{"compound": "substrate-free ZrO2 film with a thickness of 8 cation layers, cut parallel to the (101) plane of the polar Pca21 crystal", "system": "polar c axis, 37 Å² surface cell with 4 H2O adsorbed per face and 1 H⁺ moved from the P+ face to the P− face", "method": "LDA on r²SCAN+rVV10 geometries", "remark": "not checked against measurements", "surface energy (mean of both faces, relative to the crystal and free H2O at 0 K) [J/m²]": -1.02, "energy relative to the bulk monoclinic (P21/c) phase and free H2O at 0 K [meV per cation]": -255.9, "energy of the crystal that it was cut from relative to the bulk monoclinic (P21/c) phase [meV per cation]": 40.1, "energy change from the bare film (per cell, taking up H2O, negative if favorable) [eV]": -14.099}